| formula | functional | remark | level spacing ΔE (ground to next level) [meV] |
|---|---|---|---|
| GaP with 1×10¹⁵ cm⁻³ Mg at +0.39% strain | VASP (r2SCAN) | the next with an even envelope | 22.4 |
| strained Si (ε = +0.32%) doped to N_Ga = 2 × 10¹³ cm⁻³ | effective-mass theory with HSE06 parameters and dopant level | the next with an even envelope | 23.2 |
| GaP:Zn ([Zn] = 8×10¹⁶ cm⁻³, ε = +0.6%) | VASP (PBEsol) | the next with an even envelope | 31.7 |
| crystal of InP strained to −0.165% and doped with 3×10¹³ magnesium atoms per cubic centimeter | VASP (r2SCAN) | the next with an even envelope | 6.41 |
| GaAs:Ge ([Ge] = 2×10¹⁶ cm⁻³, ε = +0.6%) | VASP (r2SCAN) | the next with an even envelope | 19.1 |